Simulation summary

| compound | symmetry | system | functional | remark | result |
|---|---|---|---|---|---|
| process e⁻ + Co(SiCl3)(CO)2 → Co(SiCl3)(CO)⁻ + CO (DEA, gas phase) | - | - | ωB97M-V//ωB97X-D3(BJ) | not checked against measurements; a ground state's spin is unsure | thermochemical threshold energy at 0 K -1.25 eV |
| amorphous InGaZnO4 (cooled at 3 K/ps) | - | Zn atom (neighbours O at 1.95, 1.99, 2.03 and 2.04 Å; nearest metal Zn at 2.95 Å; 2.43 Å from the defect) at interstitial H (charge +1; as a hydroxyl; nearest metals Ga at 2.3 Å, Zn at 2.4 Å, Zn at 2.5 Å, Ga at 2.6 Å and Zn at 3.2 Å) | r²SCAN ΔSCF | not checked against measurements; a learned potential made the glass; without the cell's charged background, about 0.2 eV higher per unit of positive charge | core-level Zn 2p binding-energy shift (relative to its element's mean in the defect-free film) 0.44 eV |
| the reaction CH2CH* → CH2C* + H* on Ru(0001) | - | - | harmonic transition-state theory on rev-vdW-DF2 | this method missed its lab check on barriers | log10 of the forward rate constant in s⁻¹ (200 °C) 12.7; log10 of the forward rate constant in s⁻¹ (300 °C) 12.8; log10 of the forward rate constant in s⁻¹ (400 °C) 12.9; log10 of the backward rate constant in s⁻¹ (300 °C, per site at unit coverages) 7.7 |
| amorphous indium gallium zinc oxide with an atomic ratio of In:Ga:Zn = 1:2:1 | - | Ga atom (neighbours O at 1.79, 1.85, 1.87 and 1.94 Å; nearest metal Zn at 3.06 Å), defect-free, melt-quenched sample 4 | r²SCAN ΔSCF | not checked against measurements; a learned potential made the glass | core-level Ga 2p binding-energy shift (relative to its element's mean in the defect-free film) -0.02 eV |
| dissociation of adsorbed AlCl3 into adsorbed AlCl2 and Cl on the Al/Rh-terminated RhAl(110) surface | - | - | harmonic transition-state theory on RPBE//rev-vdW-DF2 | it probably has a faster way to split | log10 of the forward rate constant in s⁻¹ (200 °C) 12.2; log10 of the forward rate constant in s⁻¹ (300 °C) 12.3; log10 of the forward rate constant in s⁻¹ (400 °C) 12.3; log10 of the backward rate constant in s⁻¹ (300 °C, per site at unit coverages) 10.7; log10 of the reaction probability per collision from the gas (300 °C) 0.0 |
| gas-phase ion-pair dissociation e⁻ + SbO2Br → SbOBr⁺ + O⁻ + e⁻ | - | - | PBE0-D3(BJ)//ωB97X-D3(BJ) | not checked against measurements | thermochemical threshold energy at 0 K 10.41 eV |
| Ni–Br pair (neutral atoms, isolated) | - | lowest state found, referenced to the free atoms | scalar-relativistic ωB97M-V | not checked against measurements | interaction energy (2 Å apart) -3.105 eV |
| gas-phase dissociative ionization e⁻ + AlMe(dmae) → Al(dmae) + CH3⁺ + 2 e⁻ | - | dmae: 2-dimethylaminoethoxo | r²SCAN-D4//ωB97X-D3(BJ) | not checked against measurements | thermochemical threshold energy at 0 K 12.06 eV |
| anatase phase of TiO2 | - | (100) film at -3% biaxial strain, space group Imma, the ideal anatase cell's axes | DFT (LDA) | the same calculation in r2SCAN+rVV10 missed its lab check; its symmetry isn't settled; r2SCAN+rVV10 missed a lab check of how strain shifts anatase's soft mode | soft-mode frequency along a 159 cm-1; soft-mode frequency along b 293 cm-1; soft-mode frequency along c 385 cm-1; soft-mode share of the ionic permittivity along a 0.90; soft-mode share of the ionic permittivity along b 0.54; soft-mode share of the ionic permittivity along c 0.98 |
| antipolar Pbca ZrO2 co-doped with 6.25% La and 3.12% Ti on the cation sublattice and charge-compensated by 1.56% vacancies on the O sublattice | - | no applied stress, one SQS realization with cell contents Zr29La2TiO63 | r²SCAN+rVV10 | - | volume per cation site 34.13 Å³ |
| gas-phase dissociative electron attachment e⁻ + MoCp(allyl)(CO)2 → MoCp(CO)2⁻ + allyl | - | - | B2GP-PLYP-D3(BJ)//ωB97X-D3(BJ) | not checked against measurements | thermochemical threshold energy at 0 K 1.83 eV |
| reaction of adsorbed IrCl(CO)3 with adsorbed AlH3 to form adsorbed Ir(CO)3 and AlH3Cl on Ir(111) | - | - | harmonic transition-state theory on r²SCAN+rVV10//rev-vdW-DF2 | the same calculation in rev-vdW-DF2 missed its lab check on barriers; a bond is so stretched that an adsorbate may be little more than its pieces; the barrier may be far too high, as the path may not begin at the reactant's lowest pose; no saddle, as the path falls straight to the products | log10 of the forward rate constant in s⁻¹ (200 °C, per site at unit coverages) 4.6; log10 of the forward rate constant in s⁻¹ (300 °C, per site at unit coverages) 6.0; log10 of the forward rate constant in s⁻¹ (400 °C, per site at unit coverages) 7.0; log10 of the backward rate constant in s⁻¹ (300 °C, per site at unit coverages) -5.6 |
| Heusler LiNi2Sn | - | DFT-r2SCAN optimised crystal structure | r²SCAN + SOC | the lattice has imaginary phonons at 295 K in one or more functionals | mean Fermi velocity 6.20 ×10⁵ m/s |
| H-passivated Si(001)-2×1 | - | band of the Ge-H stretch of GeH2 bonded to two Si (the higher in wavenumber of 2 such; one mode per cell) at the reacting site before the step H* + H* → H2(g) (with both atoms from the first of two neighbouring top atoms that aren't dimerised (SiH-H and GeH-H); each site atom also has an outer H), computational cell 2.4 nm² in area | DFT-PBEsol | - | mean length of the stretching bonds 1.540 Å |
| adsorbed MoCl3 on Mo(111) | - | - | detailed balance with unit sticking on r²SCAN+rVV10//rev-vdW-DF2 | the same calculation in rev-vdW-DF2 missed its lab check on binding energies; some starts fell apart, so it may be short-lived | log10 of the desorption rate constant in s⁻¹ (200 °C) -58.4; log10 of the desorption rate constant in s⁻¹ (300 °C) -45.1; log10 of the desorption rate constant in s⁻¹ (400 °C) -35.7 |
| amorphous indium gallium zinc oxide with an atomic ratio of In:Ga:Zn = 5:1:3 | - | In atom (bonded to 6 O; 3.81 Å from the defect) at an O vacancy holding one H (charge -1; as H on metal; the missing O was bonded to 3 In and 1 Zn; nearest metals In at 1.7 Å, Zn at 2.1 Å, In at 2.5 Å, In at 2.6 Å and In at 3.4 Å) | DFT-r2SCAN | such values missed their lab check, which had only other elements; a learned potential made the glass; it may ionize in a larger cell; metals trap two of the electrons, and in HSE06 such forms are almost never as stable as charge +1 | quadrupole coupling C_Q of ¹¹⁵In -105 MHz; field-gradient asymmetry η 0.64 |
| gaseous ZnMe2(NHMe2) | - | name: (dimethylamine)dimethylzinc | binary-encounter-Bethe (BEB) theory on Hartree-Fock orbitals with an ωB97M-V threshold | not checked against measurements | peak total electron-impact ionization cross section 17.0 Å²; electron energy at the peak of the ionization cross section 78 eV |
| dissociative ionization of gaseous NFBr into NF + Br⁺ + 2 e⁻ by electron impact | - | - | CCSD(T)//ωB97X-D3(BJ) | not checked against measurements | thermochemical threshold energy at 0 K 13.09 eV |
| polar orthorhombic HfO2 (No. 29) with 3.12% of the anions replaced by N and 1.56% of the O sites vacant to balance charge | - | (111) thin film biaxially strained by +2%, Hf32O61N2 simulation cell, single-domain state, x_1 along the long axis, x_3 along P measured from fluorite | r²SCAN+rVV10 | not checked against measurements | piezoelectric constant e33 -1.19 C/m²; piezoelectric constant e31 -2.27 C/m²; piezoelectric constant e32 -1.51 C/m²; piezoelectric constant e15 -0.40 C/m²; piezoelectric constant e24 0.57 C/m² |
| the aqueous reaction Si(CH3)3(OSi(OH)3) + H2O2 → Si(CH3)3(OOH) + Si(OH)4 | - | undissociated molecules at 1 mol/L in pure water, no explicit solvent | DLPNO-CCSD(T)/CBS//B3LYP-D4 plus ωB97M-V/SMD solvation | checked against only a few measurements | Gibbs energy of reaction at 25 °C 18.3 kJ/mol |
| polar orthorhombic (Pca21) Hf0.5Zr0.5O2 with Ti on 6.25% of the cation sites | - | clamped to the polar phase's (111) plane at 0% biaxial strain, in its own lowest orientation, one quasi-random Hf15Zr15Ti2O64 cell | HSE06 on r²SCAN+rVV10 geometries | not checked against measurements | computed band gap (counting any defect levels) 4.68 eV |
| initially bare Ni(111), after adsorbing 4.8 S per nm² | - | reaction S(g) → S(surface), 0.62 nm² cell | rev-vdW-DF2//r²SCAN+rVV10 | r2SCAN+rVV10 missed its lab check; its electronic state is in doubt | mean reaction energy (from zero up to this coverage) -5.26 eV |
| the aqueous cleavage of the Si-Si bond of SiH(SiH3)2-SiH3 (a cluster model of silicon) by water (helped by NH3) | - | 3 further explicit waters, etchant at 1 mol/L, associative path | PBE0-D3(BJ)/SMD//B3LYP-D4 | this method missed its lab check; the change with temperature is unreliable | log10 of the Eyring rate per bond in s⁻¹ (80 °C, 1 mol/L of etchant) -3.4 |
| monoclinic InAl7N8 | #8 | As_{N} defect, chemically ordered alloy, 2a site, 4 Al neighbors, mean bond length 1.94 Å | DFT-HSE06 | a further charge may be stable; a charge may not be stable | highest stable charge 6 e |
| c-BAs | - | Ni_{B} defect | DFT-HSE06 | - | distance from the Ni atom to its nearest neighbour, As (charge +1) 2.18 Å; displacement of the Ni atom from the lattice site (charge +1) 0.23 Å; distance from the Ni atom to its nearest neighbour, As (charge 0) 2.19 Å; displacement of the Ni atom from the lattice site (charge 0) 0.16 Å; distance from the Ni atom to its nearest neighbour, As (charge -1) 2.18 Å; displacement of the Ni atom from the lattice site (charge -1) 0.15 Å |
| dissociative ionization of gaseous AlH2Br into AlH2 + Br⁺ + 2 e⁻ by electron impact | - | - | r²SCAN-D4//ωB97X-D3(BJ) | not checked against measurements | thermochemical threshold energy at 0 K 16.19 eV |
| amorphous indium gallium zinc oxide with an atomic ratio of In:Ga:Zn = 10:1:1 | - | In atom (bonded to 6 O; to 5 O without the defect; 3.63 Å from the defect) at an O vacancy holding one H (charge -1; as H on metal; the missing O was bonded to 3 In; nearest metals In at 2.1 Å, In at 2.2 Å, In at 2.4 Å, Ga at 2.9 Å and In at 3.5 Å) | HSE06 on r²SCAN geometries | such values missed their lab check, which had only other elements; a learned potential made the glass; it may ionize in a larger cell; metals trap two of the electrons, and in HSE06 such forms are almost never as stable as charge +1; includes a lasting rearrangement of the glass | quadrupole coupling C_Q of ¹¹⁵In 234 MHz |
| solid Ru(C16H36Si4)(CO)3 (C16H36Si4 has SMILES C[Si](C)(C)C1=C([Si](C)(C)C)C([Si](C)(C)C)=C1[Si](C)(C)C) | - | molecular crystal, space group P21/c, Z = 4 in the primitive cell | r²SCAN-D4//rev-vdW-DF2 | the same calculation in rev-vdW-DF2 missed its lab check on differences between like compounds | static sublimation energy (no vibrations) 115.4 kJ/mol; sublimation enthalpy at 298 K (estimated as the static energy minus 2RT) 110.4 kJ/mol; D4 dispersion part of the static sublimation energy 85.0 kJ/mol |
| amorphous indium gallium zinc oxide with an atomic ratio of In:Ga:Zn = 4:1:1 | - | Zn atom (bonded to 4 O at 1.97 to 2.05 Å), defect-free, melt-quenched sample 4 | r²SCAN with semicore states | such values missed their lab check; a learned potential made the glass | quadrupole coupling C_Q of ⁶⁷Zn -17.0 MHz |
| dissociation step NO(a) → N(a) + O(a) on Ni2Si(100) (δ phase, Ni termination, b < a < c) | - | - | harmonic transition-state theory on RPBE//rev-vdW-DF2 | - | log10 of the forward rate constant in s⁻¹ (200 °C) -2.2; log10 of the forward rate constant in s⁻¹ (300 °C) 0.3; log10 of the forward rate constant in s⁻¹ (400 °C) 2.0; log10 of the backward rate constant in s⁻¹ (300 °C, per site at unit coverages) -6.7 |
| slab model of the monoclinic Hf0.5Zr0.5O2 (001) surface (P21/c, free-standing, 6 cation layers) | - | alternating planes of hafnium and zirconium, uptake of 1 H2O per 27 Å² cell on each face | r²SCAN+rVV10 | not checked against measurements; sensitive to the arrangement of H; the k-mesh can miss a band edge | electron affinity (from the bulk band edge, face with the higher vacuum level) 2.81 eV; electron affinity (from the bulk band edge, face with the lower vacuum level) 2.71 eV |
| 5-layer stack of WS2 in AbA BcB AbA BcB CbC stacking | - | stacking order: bottom → top, anions: uppercase | r²SCAN+rVV10 | not checked against measurements | mean electrostatic potential at layer 5's atoms minus layer 4's (from the bottom) -7.5 mV; electron transfer upward from layer 4 to layer 5 0.05 ×10¹² cm⁻² |